DFT results

Compound & Symmetry & Case & Theory & Remark & Result \\
\hline
Mn$_2$P & P$\bar{6}$2m, no. 189 & - & DFT-PBE & doubtful: it includes the strain energy of another functional's geometry & E$_{form}$ -0.5 eV/atom \\
RhCuSbAs & P3m1 & - & DFT-PBEsol & - & crystal density 8.636 g/cm3; average nearest-neighbor distance ⟨d$_{NN}$⟩ 2.557 Å; cell parameter a 3.917 Å; lattice parameter c 5.255 Å; mean distance d$_{avg}$ of the 8 nearest atoms from the Rh site 2.597 Å \\
NbCrGe & P$\bar{6}$2m, no. 189 & - & DFT-PBEsol & - & E$_{form}$ -0.3 eV/atom \\
Sr$_2$HgB$_2$O$_6$ & R$\bar{3}$m, no. 166 & biaxial ε$_∥$ = -1%, (0001) plane & DFT-r2SCAN & - & calculated electronic band gap 1.9 eV \\